Simulation summary

diamond-cubic germanium, Ba$_\text{Ge}$ center | hybrid DFT (HSE06) (remark: an unsure finite-size correction; not converged with the cell's size; a charge may not be stable; this method missed its lab check on levels) | E$_{ZPL}$ (electron capture, initial charge 0) 0.40 eV
3R-MoS2 [R3m], Mg on Mo's site | DD-RSH-CAM (remark: a lower state may be missing) | E$_{ZPL}$ (hole capture, initial charge -2) 0.74 eV | lattice reorganization energy λ (h⁺ capture, initial q = -2) 0.01 eV | PL peak position for radiative hole capture by the -2 charge state 0.72 eV | emission FWHM at room temperature for hole capture in charge state -2 0.07 eV